Calculated properties

compound; space group; case; theory; remark; result
NaCl-type strontia; -; tantalum substitutional on strontium, sublattice concentration 1/16; SevenNet-l3i5 (machine-learned potential); -; substitutional energy 4.7 eV
tetragonal Pt12GaSn3; P4/mmm; neutral vacant tin site (site 1 of 2), 32-atom simulation cell, with respect to the elemental phases; DFT-r2SCAN; -; E_form 2.6 eV
orthorhombic bismuth metasilicate; Cmc2_1; antimony substitutional on silicon, sublattice concentration 1/4; DFT-PBEsol; -; "net spin magnetic moment per cell 1 Bohr magnetons; largest single-site spin moment (m_max) 0.172 Bohr magnetons"
cubic Cs2NaLuAt6; Fm-3m; neutral vacant astatine site, 30-atom host supercell; DFT-r2SCAN; -; "net spin magnetic moment per cell 1 Bohr magnetons; largest single-site spin moment (m_max) 0.161 Bohr magnetons"
rhombohedral BiRu3O6; R3; neutral hydrogen interstitial, 30-atom host supercell; OFR2; -; DOS within ~0.4 eV of E_F 0.586 states/eV per atom
tetragonal HfPd4Zn5; P4/mmm; (101) face, 9.1 Å slab; DFT-r2SCAN; -; surface energy 1.7 J/m2
orthorhombic LaIrZn; Pnma; neutral lanthanum antisite on the iridium site, 24-atom simulation cell, with respect to the elemental phases; r2SCAN+SOC; doubtful: it includes the strain energy of another functional's geometry; E_form 3.0 eV
tetragonal Pt3Cu4; I4/mmm; -; BEEF-vdW; doubtful: it includes the strain energy of another functional's geometry; E_form -0.1 eV/atom
Ba2HfO4; I4/mmm; (001) surface, 13.3 Å film; r2SCAN+D3(BJ); -; VBM depth below vacuum 3.8 eV
tetragonal Mg2CdZn2S5; I-4m2; (100) face, 5.9 Å slab; DFT-r2SCAN; -; surface energy 0.6 J/m2
monoclinic K2Cr3O10; P2_1/c; -; DFT-HSE06; -; "theoretical largest spacing between adjacent energy levels near the Fermi level 3.397 eV; theoretical electronic gap between occupied and empty levels 3.397 eV"
cubic Rb2LiLuCl6; Fm-3m; sulfur substitutional on chlorine, sublattice concentration 1/24; DFT-PBEsol; -; "net spin magnetic moment per cell 1 Bohr magnetons; largest single-site spin moment (m_max) 0.590 Bohr magnetons"
BaPd2Sb2; -; thin (100)-oriented layer, ≈7 Å thick, Pd → Pt substitution at the outermost Pd sites; DFT-HSE06; -; DOS within ~0.2 eV of E_F 0.416 states/eV per atom
orthorhombic Hf2TaNbGe2; Immm; -; DFT-r2SCAN; -; cell volume per atom 18 Å3/atom
trigonal MgZn7S7Se; P3m1; nitrogen substitutional on sulfur (site 6 of 7), sublattice concentration 1/21; DFT-r2SCAN; -; "unit cell dimension a 3.824 angstrom; c-axis lattice parameter 25.16 angstrom; mean distance between the dopant and its 4 nearest neighbours 1.975 angstrom; relative change in volume per atom -2.015 %"
Ca4Pb6As6O24BrCl; P-3; -; HISS; -; cell volume per atom 15 Å3/atom
monoclinic BaSI; C2/m; -; DFT-PBEsol; -; bulk modulus K 23 GPa
trigonal Ba3SSe2; P-3m1; nitrogen substitutional on sulfur, sublattice concentration 1/4; DFT-r2SCAN; -; net spin magnetic moment per cell 0.997 Bohr magnetons
In2GaTe2Se; I4mm; -; DFT-HSE06; -; DOS within ~0.2 eV of E_F 0.400 states/eV per atom
monoclinic SnPbGe10S2Se10; Cm; -; DFT-r2SCAN; -; "average distance from Sn to its 6 nearest neighbors 3.028 angstrom; average distance from Pb to its 6 nearest neighbors 3.044 angstrom"
monoclinic MgAu2F8; C2/m; oxygen substitutional on fluorine (site 1 of 3), sublattice concentration 1/24; rVV10; -; "net spin magnetic moment per cell 1 Bohr magnetons; largest single-site spin moment (m_max) 0.679 Bohr magnetons"
Pt2Pd; I4/mmm; (110) surface, 9.8 Å film; DFT-HSE06; -; theoretical bandgap energy 0.0 eV
Hf2CoAu; P21/m; (010) surface, 4.2 Å film; HSEsol; -; DOS within ~0.2 eV of E_F 0.730 states/eV per atom
tetragonal Ca4Sn2N; I4_1/amd; -; DFT (LDA); -; theoretical bandgap energy 0.0 eV
anti-CdCl2-type diyttrium carbide; -; -; optPBE-vdW; -; DOS within ~0.4 eV of E_F 0.812 states/eV per atom
tetragonal CoPt2Ni; I4/mmm; (100) face, 7.5 Å slab; DFT-r2SCAN; -; surface energy 2.2 J/m2
Ti8N3O; C2/m; neutral Ti interstitial, 36-atom cell, from the pure elements; PET-OMat-S (machine-learned potential); -; E_form 4.7 eV
monoclinic Ir13AuRh2; Cm; near pair; HSEsol; doubtful: it includes the strain energy of another functional's geometry; pairwise interaction energy ΔE_int (positive = repulsive) -0.106 eV
orthorhombic Rh4CuNi3Al4; Amm2; -; DFT-r2SCAN; -; average distance from Ni to its 10 nearest neighbors 2.740 angstrom
δ-Al3Ni2; P-3m1; -; DFT-r2SCAN; -; cell volume per atom 14 Å3/atom
full-Heusler MnCo2Sn; -; niobium substitutional on tin, sublattice concentration 1/8; BEEF-vdW; doubtful: it includes the strain energy of another functional's geometry; substitutional energy -0.3 eV
tetragonal Rh4Ni; I4/mmm; neutral carbon interstitial, rhodium-rich, 25 atoms/cell; DFT-PBEsol; -; E_form 0.6 eV